optB86b-vdW run on trigonal ordered In0.25Ga0.75Se0.5S0.5 (P3m1, no. 156), at 2 GPa finished: orientationally averaged effective hole mass (harmonic average) = 0.254 m_e